Computed values

O₈Si₃Ti (C2) was studied in DFT (PBE), where its E_f equals -2.86 eV per atom.